Computed values

According to DFT-PBE, Cd₃S₄Se₂Zn₃ in P3m1, trigonal ((0001) plane strained biaxially by -3%) has an electron effective mass m* of 0.11 m_0.
At the PBE+D3(BJ) level, HfS₄Sn in P-3m1, trigonal (at a pressure of 1 GPa) shows an electron effective mass m* of 0.44 m_0.
At the DFT-PBE level, BCr₂LaO₆ in R32, rhombohedral (remark: not the ground state; doubtful) shows an electron effective mass m* of 2.67 m_0.
According to LAK, Sc2InGa2N5 in R-3m (on the lattice of Sc2InAl2N5) has an electron effective mass m* of 0.54 m_0.
According to mBJ, Ca₂Cl₇Rb₃ in I4/mmm, tetragonal has an electron effective mass m* of 1.00 m_0.
At the PBE+D3(BJ) level, AgAuS in Fddd (remark: doubtful: the gap is so narrow that the bands may be inverted) shows an electron effective mass m* of 0.18 m_0.
According to DFT-PBEsol, C₂SiSn in P3m1, trigonal has an electron effective mass m* of 0.40 m_0.
At the DFT-r2SCAN level, RbKH4N2 in Pm shows an electron effective mass m* of 0.44 m_0.